Simulation summary

Q: What does PBEsol give for an atomically thin sheet of Mo3SSe3Te2 (-0.5% in-plane biaxial strain)?
A: The energy relative to the unstrained cell is 0.769 meV/atom and the mean in-plane stress, positive in tension is -0.675 N/m.

Task: estimate the PBEsol result for ordered CoGe0.25Si0.75 (No. 146) (uniaxial strain ∥ [0001]: +1.5%).
Answer: energy relative to the unstrained cell 2.141 meV/atom and uniaxial stress, positive in tension 4.267 GPa

Q: What does PBEsol give for Al2Ga3InN3P3 (No. 157) (+1.5% equibiaxial strain in (11-20))?
A: The energy relative to the unstrained cell is 3.961 meV/atom and the mean in-plane stress, positive in tension is 2.847 GPa.

Q: What does PET-OMat-S (machine-learned potential) give for zinc-blende InSb (+1.5% equibiaxial strain in (001))?
A: The energy relative to the unstrained cell is 1.874 meV/atom and the mean in-plane stress, positive in tension is 0.561 GPa.

Task: estimate the MACE-MPA-0 (machine-learned potential) result for Ba2TiSnO6 (barium titanium tin oxide) (No. 123) (ε = +2% along [001], all other strain components zero).
Answer: energy relative to the unstrained cell 4.013 meV/atom and uniaxial stress, positive in tension 4.490 GPa

Task: estimate the rigid-ion Morse (force field) result for ordered Ba0.5Ca0.5TiO3 (No. 123) (uniaxial strain ∥ [110]: -0.8%).
Answer: energy relative to the unstrained cell 0.632 meV/atom and uniaxial stress, positive in tension -2.105 GPa

Q: What does PBE give for LaYAl2O6 (lanthanum yttrium aluminum oxide) (No. 121) (+3% biaxial strain in (001), no Poisson relaxation)?
A: The energy relative to the unstrained cell is 21.69 meV/atom and the mean in-plane stress, positive in tension is 10.30 GPa.

Q: What does MACE-MPA-0 (machine-learned potential) give for cubic CsPbF3 (Pm-3m) (+1% biaxial strain in the (001) plane)?
A: The energy relative to the unstrained cell is 1.274 meV/atom and the mean in-plane stress, positive in tension is 0.846 GPa.

Task: estimate the PET-MAD-S 1.6+D3(BJ) (machine-learned potential) result for AgBiO2 (silver bismuth oxide) (No. 166) (+1.5% equibiaxial strain in (0001)).
Answer: energy relative to the unstrained cell 3.013 meV/atom and mean in-plane stress, positive in tension 1.752 GPa

Task: estimate the Stillinger-Weber (force field) result for ZnS (zinc sulfide) (No. 156) (ε = +2.4% along [1-100], all other strain components zero).
Answer: energy relative to the unstrained cell 3.526 meV/atom and uniaxial stress, positive in tension 2.368 GPa

Q: What does PET-OMAD-S (machine-learned potential) give for Li2CdSiO4 (C2/m) (-1.2% biaxial strain in the (001) plane)?
A: The energy relative to the unstrained cell is 2.039 meV/atom and the mean in-plane stress, positive in tension is -2.901 GPa.

Q: What does PET-OMat-S (machine-learned potential) give for Ba2FeTaO6 (barium iron tantalum oxide) (No. 123) (shear strain of +4.5% between the [001] and [110] directions)?
A: The energy relative to the unstrained cell is 8.551 meV/atom and the shear stress is 4.372 GPa.

Task: estimate the PET-OMat-S (machine-learned potential) result for FeB-type TiSi (Pnma) (+2.4% biaxial strain in the (001) plane).
Answer: energy relative to the unstrained cell 15.72 meV/atom and mean in-plane stress, positive in tension 6.736 GPa

Task: estimate the PBE result for AgCl (silver chloride) (No. 216) (uniaxial strain ∥ [110]: +3%).
Answer: energy relative to the unstrained cell 0.843 meV/atom and uniaxial stress, positive in tension 0.344 GPa

Task: estimate the CHGNet 0.3.0 (machine-learned potential) result for rhombohedral BiFeO3 (R3c) (-1.5% biaxial strain in the (0001) plane).
Answer: energy relative to the unstrained cell 3.643 meV/atom and mean in-plane stress, positive in tension -3.003 GPa

Q: What does PBE give for ordered Hf0.5Zr0.5GeO4 (No. 82) (uniaxial strain ∥ [110]: +1%)?
A: The energy relative to the unstrained cell is 0.802 meV/atom and the uniaxial stress, positive in tension is 2.582 GPa.